DFT results

Compound	Symmetry	Case	Theory	Remark	Result
amorphous In-Zn-O with In:Zn = 1:2	-	O atom (bonded to 4 In; 2.74 Å from the defect) at interstitial H (charge +1; as a hydroxyl; nearest metals In at 2.5 Å, In at 2.5 Å, In at 2.6 Å, In at 2.7 Å and In at 3.5 Å)	DFT (r2SCAN)	such values missed their lab check; a learned potential made the glass; includes a lasting rearrangement of the glass	C_Q(¹⁷O) -1.83 MHz; quadrupolar asymmetry 0.73
monoclinic zirconia	#14	Cr dopant on a Zr site (CrZr), charge +1, spin 1/2, about C1 symmetry, nucleus: O with 1 Cr at 1.78 Å and 2 Zr at 2.16 to 2.21 Å, 1.78 Å from the atom with the most spin	hybrid DFT (HSE06)	-	isotropic part of the ¹⁷O hyperfine tensor 3.12 MHz; anisotropic ¹⁷O hyperfine coupling constant b (A∥ = a + 2b) -11.9 MHz; ¹⁷O CQ -3.99 MHz; η_EFG 0.40; N↑ − N↓ in the atom's Voronoi cell 0.014 electrons; atomic p spin population ρp (PAW sphere) 0.003 electrons
near-interface N_O in an a-HfO2/a-InGaZn4O7 stack	-	1.9 Å into the amorphous InGaZn4O7 from interface 2, at a site bonded to 1 Ga + 1 In + 2 Zn, Fermi level at the VBM of amorphous InGaZn4O7, against N2 molecules and O2 molecules	HISS	one site in one model; includes a wider rearrangement of the stack; not converged with the cell's size; not checked against measurements	E^f (q = +3) -2.50 eV; E^f (q = +2) 1.13 eV; E^f (q = +1) 3.09 eV; E^f (q = 0) 4.50 eV; E^f (q = -1) 6.57 eV
bare (100) surface of Si0.5Ge0.5, p(2×2) reconstructed with tilted dimers	-	etch step (*Ge)2(*SiF)GeF → the surface without it + GeF2(g) (GeF2 leaving, with its neighbour's F; once the site has reacted with 1 F2), 1.22 nm² cell	RPBE//r2SCAN+rVV10	not checked against measurements; for the first to leave a perfect terrace; it's only for a move to another site; one random arrangement of the alloy; other bonds change too	reaction energy, products adsorbed (before desorption) 3.05 eV
uncovered (0001) face of ruthenium	-	gain peak (mostly the antisymmetric C-H stretch of CH3 bonded to C) in the infrared difference spectrum (after less before, reacting groups only, field normal to the surface, 20 cm-1 line width) of the step ZnEt* → Zn* + Et* (earlier: ZnEt2 dissociates at its bond to Et), 1.0 nm² cell	r2SCAN+rVV10	such values missed their lab check in r2SCAN+rVV10; the product may have lower forms	harmonic frequency ω 3063 cm^-1
solid Fe(C17H23)2 (C17H23 has SMILES Cc1ccc(C)[c-]2c(C(C)C)cc(C(C)C)c12)	-	molecular crystal, space group P-1, 4 formula units per primitive cell	rev-vdW-DF2	-	calculated density 1.242 g/cm^3
Ag(001) top electrode / P4mm PbTiO3(001) / SrO-terminated SrRuO3(001) bottom electrode stack under short-circuit conditions	-	17 cation planes thick, ending in TiO2, cubic perovskite SrRuO3 and fcc Ag strained to fit the film, abrupt single-domain model, polarized away from the top interface, reached by spontaneous reversal from the opposite polarity, planes counted from the interface that the polarization points away from	r2SCAN+rVV10	not checked against measurements; the top electrode is strained by up to 5.0%	LDOS at EF (cation plane 7) 5.5e-06 per eV per cation; LDOS at EF (cation plane 8) 6.8e-06 per eV per cation; LDOS at EF (cation plane 9) 1.3e-05 per eV per cation; LDOS at EF (cation plane 10) 5.8e-05 per eV per cation; LDOS at EF (cation plane 11) 0.0012 per eV per cation; LDOS at EF (cation plane 12) 0.00054 per eV per cation
H/Si(001)-(2×1) with rebonded SB-type steps	-	reaction SiH3(g) + H* → SiH4(g) (abstraction by a radical) at a surface Si atom that is rebonded to a step, 4.73 nm² cell	HSE06-D3(BJ)//r2SCAN+rVV10	r2SCAN+rVV10 missed its lab check on barriers; a barrierless path may exist	apparent activation energy (TS relative to the separated reactants) -0.23 eV; backward barrier from the adsorbed products 0.66 eV
amorphous oxide with a metal composition of In:Ga:Zn = 1:2:1	-	Ga atom (bonded to 4 O; 3.21 Å from the defect) at an O vacancy holding two H (charge +2; as one H on metal and a hydroxyl; the missing O was bonded to 2 In, 1 Ga and 1 Zn; nearest metals Zn at 2.0 Å, In at 2.2 Å, In at 2.3 Å, Ga at 2.5 Å and In at 3.4 Å)	LAK on r2SCAN geometries	such values missed their lab check; a learned potential made the glass	⁷¹Ga quadrupole coupling constant (C_Q) 13.7 MHz
3C-silicon carbide	-	B dopant on a C site paired with a B dopant on a C site (BC–BC), 3C polytype, charge +1, spin 1/2, about Cs symmetry, nucleus: Si with 3 C at 1.88 to 1.89 Å and 1 B at 1.96 Å, 1.96 Å from the atom with the most spin, mean of 2 alike	PBEsol on HSE06 geometries	probably depends on the cell's size; the isotropic part lacks core polarization	²⁹Si Fermi contact term 4.74 MHz; b(²⁹Si) (A∥ = a + 2b) -3.16 MHz
the reaction Ir(EtCp)(chd)* → Ir(cyclo[C(CHCH3)CHCHCHCH])(chd)* + H* on Ir(211)	-	chd: 1,3-cyclohexadiene	optB88-vdW//rev-vdW-DF2	the same calculation in rev-vdW-DF2 missed its lab check; an adsorbate's ring lies on the surface, and has nearly left its metal; the saddle is mainly another motion than the bond's breaking	forward barrier Ea,fwd, referenced to the adsorbed reactant 0.37 eV
ceria	#225	decohesion between adjacent (311) planes, fluorite-type structure, cut between atomic planes 0.82 Å apart, with O outermost on both sides	PBEsol on rescaled r2SCAN geometries	not checked against measurements	unrelaxed work of separation (both surfaces combined) 5.35 J/m^2; maximum traction under rigid separation (estimated at the r2SCAN peak-traction opening) 31.4 GPa
reaction Me-amd* → CH3CNCH3* + CH3N* on Co/Si-terminated CoSi2(110)	-	Me-amd: N,N'-dimethylacetamidinate	r2SCAN+rVV10//rev-vdW-DF2	the same calculation in rev-vdW-DF2 missed its lab check	forward barrier Ea,fwd, referenced to the adsorbed reactant 0.72 eV
AlSc	#221	vacancy-mediated La diffusion, on Sc's site, paired with a vacancy of Sc	optB86b-vdW on r2SCAN geometries	not checked against measurements; the whole cell distorts, so it may depend on the cell's size; an upper bound; activation energies built on it missed their lab check	barrier to long-range 3D migration 1.77 eV; peak energy of the highest impurity–vacancy exchange step, measured from the most strongly bound impurity–vacancy pair 1.29 eV
amorphous oxide with a metal composition of In:Ga:Zn = 1:4:1	-	O atom (bonded to 3 Ga at 1.88 to 2.00 Å), defect-free, quenched sample 4	HSE06 on r2SCAN geometries	such values missed their lab check; a learned potential made the glass; the sign means little, as η is near 1	C_Q(¹⁷O) 3.37 MHz
α-germanium	-	Mn interstitial (Mn(i)), at the measured lattice, charge +1, spin 2, about C3v symmetry, nucleus: Ge with 4 Ge at 2.44 to 2.45 Å, 6.32 Å from the atom with the most spin, mean of 6 alike	hybrid DFT (HSE06)	-	N↑ − N↓ in the atom's Voronoi cell -0.003 electrons; local s-channel spin population (PAW-sphere projection) -0.001 electrons